Computed values

A phosphorus interstitial in Sr₃PdAs₂ (strontium palladium arsenide) [Pnma] was studied in the study of a defect (r2SCAN+rVV10, against HSE06's band edges), where its defect's formation energy in mid-gap, under the growth that favours it equals 2.03 eV and its interstitial's formation energy in mid-gap, from its element equals 0.16 eV.
Within the study of a defect (r2SCAN+rVV10, against HSE06's band edges), a lithium interstitial in SrCaGe (strontium calcium germanide) [Pnma] is found to have a defect's formation energy in mid-gap, under the growth that favours it of 0.71 eV and an interstitial's formation energy in mid-gap, from its element of 0.71 eV.